First-principles data

BePt2Fe(102) surface (No. 123); r²SCAN; surface formation energy: 1.99 J/m²
AlNaP(0001) surface (No. 164); r²SCAN; surface formation energy: 0.13 J/m²
SnAu2MgS4(100) surface (No. 111); r²SCAN (remark: perhaps lowered by a distortion); surface formation energy: 0.19 J/m²
AgTe3(310) surface (No. 229); r²SCAN+rVV10 (remark: perhaps lowered by a distortion); surface formation energy: 0.39 J/m²
trigonal yttrium oxide sulfide(0001) surface; r²SCAN; surface formation energy: 1.07 J/m²
ThMgC (P4/nmm), (110) surface; r²SCAN; surface formation energy: 0.86 J/m²
CuV2O6 (copper(II) metavanadate) (No. 2), (100) facet; r²SCAN; surface formation energy: 0.54 J/m²
InPd2Ba(001) surface (No. 59); r²SCAN; surface formation energy: 0.47 J/m²
ilmenite CdTiO3 (R-3), (10-17) surface; r²SCAN; surface formation energy: 0.90 J/m²
monoclinic double perovskite MoCaSr2O6(10-1) surface; r²SCAN; surface formation energy: 1.07 J/m²
LiFe2Rh3O8 (R3m), (0001) surface; r²SCAN+U (remark: may be polar); surface formation energy: 1.27 J/m²
Sn3BaS4(001) surface (No. 11); r²SCAN+rVV10; surface formation energy: 0.41 J/m²
half-Heusler YNiBi (F-43m), (110) surface, no spin; r²SCAN+rVV10; surface formation energy: 1.41 J/m²
KCl5(021) surface (No. 8); r²SCAN+rVV10; surface formation energy: 0.15 J/m²
GaTcSc(031) surface (No. 74); r²SCAN; surface formation energy: 1.81 J/m²
C12N2Br2F8(010) surface (No. 14); r²SCAN+D4; surface formation energy: 0.12 J/m²
Ni5Fe7(041) surface (No. 65); r²SCAN; surface formation energy: 2.45 J/m²
AuSiP(01-15) surface (No. 160); r²SCAN (remark: may be polar); surface formation energy: 0.95 J/m²
AlCoFe4(10-12) surface (No. 156); r²SCAN; surface formation energy: 2.46 J/m²
RhMnPrSi2(104) surface (No. 119); r²SCAN; surface formation energy: 1.59 J/m²
Rh3NiHo4(010) surface (No. 47), no spin; r²SCAN; surface formation energy: 1.36 J/m²
MgSnP2 (I-42d), (102) surface; r²SCAN; surface formation energy: 0.82 J/m²
MgCaSrP2(010) surface (No. 36); r²SCAN+rVV10; surface formation energy: 1.05 J/m²
Fe4MnTi(111) surface (No. 216); r²SCAN; surface formation energy: 2.29 J/m²
HP-Bi2O3 (P31c), (11-21) surface; r²SCAN+rVV10; surface formation energy: 0.69 J/m²
Mo2Nb6Hf(203) surface (No. 12); r²SCAN; surface formation energy: 2.36 J/m²
MnAlGe (manganese aluminum germanide) (No. 43), (111) facet; r²SCAN; surface formation energy: 1.09 J/m²
Mn2B3(111) surface (No. 63); r²SCAN; surface formation energy: 2.02 J/m²
Al3NiHf2(10-11) surface (No. 166); r²SCAN; surface formation energy: 1.94 J/m²
Hf5Ge3(10-12) surface (No. 193); r²SCAN; surface formation energy: 1.86 J/m²
Mn6GeSi (P4/mmm), (113) surface; r²SCAN; surface formation energy: 1.77 J/m²
double perovskite NbScBa2O6(210) surface; r²SCAN; surface formation energy: 1.32 J/m²